When gaseous [BMe2(OH)]2 is calculated with PBE0-D3(BJ), the shortest B-C distance (centre to ligand) is 1.565 Å, the longest B-C distance (centre to ligand) is 1.580 Å, the shortest B-O distance (centre to ligand) is 1.357 Å, the longest B-O distance (centre to ligand) is 1.373 Å, the intrinsic atomic orbital charge on the central B is 0.50 e and the Bader charge on the central B is 2.13 e.

When N on O's site next to Sn on Si's site in α-quartz SiO2 (P3221) (charge 0, C1 symmetry, local vibrational mode: the only one, mainly a stretch of Si-N, in a phonon gap) is calculated with r2SCAN, the share of the mode's kinetic energy (on the defect's N) is 0.70, the share of the mode's kinetic energy (on a Si 1.72 Å from the defect's N) is 0.22 and the angle of the motion from the c axis (for the defect's N) is 63 degrees.

We ran ωB97M-V//r2SCAN+rVV10 on InMe3 adsorbed on Ge(100)-(2×1), with one H on each dimer atom (molecular adsorption, coverage 0.78 nm⁻²) (remark: not checked against measurements; at best metastable, as a reacted form is lower in r2SCAN+rVV10) and found that its adsorption energy (negative if bound) is -0.60 eV.

When a Zn atom (neighbours O at 1.89, 1.93, 2.01 and 2.05 Å; nearest metal In at 3.08 Å; 4.38 Å from the defect) at an O vacancy (charge +1; the missing O was bonded to 1 Ga and 3 Zn; nearest metals Ga at 1.7 Å, Zn at 2.1 Å, Zn at 2.4 Å, Zn at 2.7 Å and Zn at 3.3 Å) in a-InGaZnO (In:Ga:Zn = 1:3:6) is calculated with r2SCAN (remark: a learned potential made the glass; this form is never the stable one in HSE06), the net s spin on the atom (in its PAW sphere) is 0.005 electrons, the net p spin on the atom (in its PAW sphere) is 0.004 electrons and the net d spin on the atom (in its PAW sphere) is 0.001 electrons.

When an ordered monolayer of the thiol C12H23F3S (R-SH → RS* + H*, R = 12,12,12-trifluorododecyl, H* on a surface anion) on bare (001)-oriented monoclinic HfO₂ surface (Γ = 2.53 molecules nm⁻², 2/cell) is calculated with rev-vdW-DF2 (remark: this kind of calculation missed its lab check; includes a rearrangement of the surface), the monolayer thickness (from the uncoated surface's top atom to the molecules', not counting H) is 9.4 Å.

When the reaction Ti(NMe2)4 → C8H23N4Ti* + H* (by C-H scission; Ti(NMe2)4 = tetrakis(dimethylamido)titanium) at a full inhibitor layer of bis(dimethylamino)dimethylsilane (bound by SiMe2(NMe2)2 → SiC6H17N2* + ½ H2; 1.9 per nm²), less one molecule per cell, on clean Ru(0001) (1.57 nm² supercell, gas pressure 10 Pa) is calculated with transition-state theory on r2SCAN+rVV10 (remark: not checked against measurements; with estimated vibrations), the Arrhenius activation energy of the reaction from the adsorbed state (250 °C) is 0.36 eV, the log10 of the prefactor of the reaction from the adsorbed state in s⁻¹ (250 °C) is 8.1, the log10 of the rate constant of the reaction from the adsorbed state in s⁻¹ (250 °C) is 4.6, the log10 of the reverse rate constant in s⁻¹ (250 °C) is 4.2 and the log10 of the reaction probability per collision (250 °C) is -3.8.

We ran r2SCAN on low-density a-InGaZnO₄ (5.24 g/cm³) with interstitial O (at a site where it rests at charge 0 as a peroxide ion, with O bonded to Zn at 1.96 Å, Zn at 2.10 Å, In at 2.23 Å, and O bonded to Zn at 2.01 Å, In at 2.32 Å, Fermi level at the conduction band minimum, against ½O2) (remark: a learned potential made the glass; not checked against measurements, and a related check on crystals missed; a single hole may be bound too weakly; one site in one model) and found that its formation energy (charge -1) is 0.02 eV.

We ran PBEsol on Zn on C's site in C (Fd-3m) (charge +1, 3 unpaired electrons) (remark: its small supercell probably lowers the symmetry; from a small supercell, whose images affect the defect strongly) and found that its on-site force constant of Zn (softest direction) is 29.6 eV/Å², its on-site force constant of Zn (intermediate direction) is 29.6 eV/Å² and its on-site force constant of Zn (stiffest direction) is 29.8 eV/Å².

We ran optB88-vdW//r2SCAN+rVV10 on SiH3Cl adsorbed on non-crystalline Si₃N₄ with 4.3 surface NH₂ and 4.3 surface NH per square nanometer (slab cell with a surface area of 1.16 nm²) (remark: not checked against measurements; one patch of a glass that a learned potential made; the slab has a lower form) and found that its molecular adsorption energy (negative if bound) is -0.89 eV.

We ran r2SCAN+rVV10 on a shorted capacitor of tetragonal (P4mm) KNbO3 (001) between Rh-ended RhAl(001) electrodes (17 cation planes thick, ending in NbO2, CsCl-type RhAl strained to fit the film, abrupt single-domain model, planes counted from the interface that the polarization points away from) (remark: not checked against measurements; the electrode is strained by up to 5.6%) and found that its out-of-plane polar cation-anion offset in cation plane 1 is 0.07 Å, its out-of-plane polar cation-anion offset in cation plane 2 is 0.11 Å, its out-of-plane polar cation-anion offset in cation plane 3 is 0.14 Å, its out-of-plane polar cation-anion offset in cation plane 4 is 0.09 Å, its out-of-plane polar cation-anion offset in cation plane 5 is 0.14 Å and its out-of-plane polar cation-anion offset in cation plane 6 is 0.08 Å.

When SiH3(NSi2H6) adsorbed on bare Cu(111) (0.88 nm² cell) is calculated with rev-vdW-DF2//r2SCAN+rVV10 (remark: this method missed its lab check on desorption), the molecular adsorption energy (negative if bound) is -0.59 eV.

When an ordered monolayer of the sulfonic acid C18H38O3S (R-SO3H → RSO3* + ½ H2, R = octadecyl) on clean Mo(110) is calculated with r2SCAN+rVV10 on rev-vdW-DF2 geometries (remark: not checked against measurements; a small difference, which magnifies errors), the reaction energy per added molecule (on going from 3.58 to 4.09 per nm², negative if favourable) is -4.2 eV and the reaction energy per added molecule (on going from 4.09 to 4.77 per nm², negative if favourable) is -4.8 eV.